{"compound": "rhombohedral Ga4N3P", "space_group": "#160", "method": "PBEsol", "volume per atom [Å3/atom]": 13.3}